Simulation summary

When the (11-20) TiCrAlC surface (P-6m2, No. 187) (5.8 Å film) is calculated with DFT-LDA, the DOS within ~0.2 eV of E_F is 0.636 states/eV per atom.
We ran BEEF-vdW on the (0 0 1) WNiSi surface (Pnma, No. 62) (13.9 Å film) and found that its DOS within ~0.2 eV of E_F is 0.589 states/eV per atom.
When the (0 1 0) La3Al3Si surface (Imm2, No. 44) (11.0 Å film) is calculated with r2SCAN+SOC, the DOS within ~0.2 eV of E_F is 0.769 states/eV per atom.
We ran DFT (PBEsol) on the (1 1 0) TaIrSi surface (Pnma, No. 62) (8.1 Å film) and found that its DOS within ~0.2 eV of E_F is 0.663 states/eV per atom.
We ran rev-vdW-DF2 on a film, in (001) orientation, of Mg2Sc2Zr (about 11 Å thick (on the ordered crystal's own axes), with Hg for the outermost Mg) and found that its DOS within ~0.2 eV of E_F is 1.282 states/eV per atom.
We ran DFT (r2SCAN) on the (1 0 1) Co5Si surface (P4/mmm, No. 123) (5.0 Å film) and found that its DOS within ~0.2 eV of E_F is 0.800 states/eV per atom, its spin polarization near the Fermi level is -54.81 % and its maximum spin magnetic moment on a single atom is 2.106 μ_B.
When the (1 1 0) Pd2GeSi surface (P4mm, No. 99) (9.6 Å film) is calculated with DFT (PBEsol), the DOS within ~0.2 eV of E_F is 0.244 states/eV per atom.
When the (0 1 0) TiNb2Mo3 surface (Cmm2, No. 35) (6.8 Å film) is calculated with DFT (r2SCAN), the DOS within ~0.2 eV of E_F is 1.257 states/eV per atom.
When the (1 0 0) CaNbIr2Al surface (I-4m2, No. 119) (6.2 Å film) is calculated with DFT (PBEsol), the DOS within ~0.2 eV of E_F is 0.718 states/eV per atom.
We ran r2SCAN+rVV10 on Sc4Rh2CuZn (R-3m, No. 166) and found that its DOS within ~0.2 eV of E_F is 0.614 states/eV per atom.
We ran hybrid DFT (HSE06) on a film, in (110) orientation, of Pd2AuZn (about 9 Å thick, with Ag for the outermost Au) and found that its DOS within ~0.2 eV of E_F is 0.191 states/eV per atom.
We ran hybrid DFT (HSE06) on Nb3Ru4Al (P4/mmm, No. 123) and found that its DOS within ~0.2 eV of E_F is 0.505 states/eV per atom.
We ran PBEsol+SOC on the (1 0 0) TiNi8 surface (I4/mmm, No. 139) (3.7 Å film) and found that its DOS within ~0.2 eV of E_F is 1.660 states/eV per atom, its maximum spin magnetic moment on a single atom is 0.684 μ_B and its magnitude of the largest atomic orbital magnetic moment is 0.051 μ_B.
When SrTiNiAs2 (I-4m2, No. 119) is calculated with DFT (PBEsol), the DOS within ~0.2 eV of E_F is 0.231 states/eV per atom, the modulus of rigidity (Hill average) is 32.06 GPa, the E_Hill is 83.78 GPa, the elastic stiffness coefficient c11 is 130.8 GPa, the elastic stiffness coefficient c12 is 55.28 GPa and the elastic stiffness coefficient c13 is 51.57 GPa.
When the (1 1 0) B2 GdAl surface (7.6 Å film) is calculated with r2SCAN+SOC, the DOS within ~0.2 eV of E_F is 0.541 states/eV per atom, the maximum spin magnetic moment on a single atom is 7.022 μ_B and the magnitude of the largest atomic orbital magnetic moment is 0.029 μ_B.
We ran DFT (r2SCAN) on Zr3W3N4 (C2) and found that its DOS within ~0.2 eV of E_F is 0.437 states/eV per atom.